PBEsol run on tetragonal dizirconium silicide (I4/mcm, tetragonal), Zn_Si, sublattice concentration 1/8 finished: a-axis lattice constant = 6.546 Å, lattice constant c = 5.288 Å, mean distance between the dopant and its 10 nearest neighbours = 2.785 Å, change in average atomic volume = 0.373 %